Simulation summary

Crystal; Space group; System; Functional; Result; measured
BaAl4; I4/mmm; -; DFT-r2SCAN; "ρ 3.45 g/cm3; energy above the convex hull of competing phases -105 meV per atom; crystal binding energy relative to isolated atoms 3.56 eV atom⁻¹; total density of states (TDOS) at EF 0.23 per eV per atom"; density 3.54 g/cm³ (X-ray density)
(116)-oriented Ti4MoIr3 surface; I4/mmm; -; DFT-r2SCAN; work function Φ 4.2 eV; -
Ba3Ti3O8; C2/m; element: H; the filling of voids (a learned potential's choice of filling); incorporated H content x (atoms/f.u.) 1; -
(001)-oriented Hf4Bi3Te surface; Pmmn; -; RPBE; Ead of O using RPBE -1.153 eV; -